Co–acac bond cleavage in Co(acac)2 adsorbed on Co(0001) yielding surface-bound Co(acac) and acac fragments, acac: acetylacetonate / RPBE//rev-vdW-DF2 (remark: it probably has a faster way to split; only an estimate, as no saddle converged) / transition-state energy referenced to the vapor-phase reactant: 2.69 eV